| formula | space group | case | method | remark | formation energy relative to that of interstitial N next to a vacancy of Ti, vacancy on the 4d Ti site [eV] |
|---|---|---|---|---|---|
| hexagonal Ti5Si3 | #193 | N at a vacancy of Si near Si on Ti's site, one Ti(4d) atom replaced | GGA-PBEsol | not checked against measurements; probably only metastable against splitting into two defects | -0.62 |